With MACE-MPA-0 (machine-learned potential), we obtain for tetragonal Sr₂MnNbO₆ (space group #87) a total-energy difference E − E_Fm3̄m of -25.29 meV per atom.
With SevenNet-l3i5 (machine-learned potential), we obtain for orthorhombic Cu₂Ge (space group #62) (remark: doubtful: it relaxed to a cell whose proportions differ from the given one's by over 8%) a total-energy difference E − E_Fm3̄m of -96.53 meV per atom.
Calculations on rhombohedral PtPdSi₂ (space group #160) with LDA (VWN) (remark: doubtful: it includes the strain energy of another functional's geometry) yield a total-energy difference E − E_Fm3̄m of -24.20 meV per atom.
With DFT-r2SCAN, we obtain for rhombohedral Ba₂BiTaO₆ (remark: doubtful: it includes the strain energy of another functional's geometry) a total-energy difference E − E_Fm3̄m of -14.16 meV per atom.
Calculations on monoclinic K₂SnI₆ (space group #14) with r2SCAN+D3(BJ) (remark: doubtful: it includes the strain energy of another functional's geometry) yield a total-energy difference E − E_Fm3̄m of -39.28 meV per atom.
With r2SCAN-L, we obtain for MgLuCu2 (space group P4/mmm) (remark: doubtful: it includes the strain energy of another functional's geometry) a total-energy difference E − E_Fm3̄m of 39.13 meV per atom.
Calculations on Cs2SnCl6 (space group I4/mmm) (started as P4/mnc) with DFT-PBEsol yield a total-energy difference E − E_Fm3̄m of 0.04 meV per atom.
With DFT (LDA), we obtain for monoclinic AuPF₆ (space group #15) (remark: doubtful: it includes the strain energy of another functional's geometry) a total-energy difference E − E_Fm3̄m of -64.45 meV per atom.
With RPA@r2SCAN, we obtain for tetragonal PtNiAl₂ (space group #119) a total-energy difference E − E_Fm3̄m of 46.18 meV per atom.
Calculations on RbNa2Bi (space group Cmcm) with vdW-DF-cx (remark: doubtful: it includes the strain energy of another functional's geometry) yield a total-energy difference E − E_Fm3̄m of 43.12 meV per atom.
Calculations on hexagonal ZnPd₂In (space group #194) with DFT-PBEsol yield a total-energy difference E − E_Fm3̄m of 157.2 meV per atom.
With DFT (LDA), we obtain for tetragonal ScPb₂TaO₆ (space group #87) (remark: doubtful: it includes the strain energy of another functional's geometry) a total-energy difference E − E_Fm3̄m of -23.01 meV per atom.